Simulation summary

Compound; Space group; Theory; Volume [Å³ per atom]
GaBe₂PN₄; Pnma; r2SCAN meta-GGA; 8.7